Simulation summary

At the r2SCAN+U+rVV10 level, BiMnF$_{6}$ (bismuth manganese fluoride) [P$\bar{1}$] (remark: the magnetic order is undecided) shows a magnetization M of 0.50 μ_B/atom.